Calculated properties

trigonal Mg$_{3}$Sb$_{2}$, on the r2SCAN+rVV10 structure; G0W0 from PBE; calculated energy gap 0.74 eV; vs expt.: band gap = 0.8 eV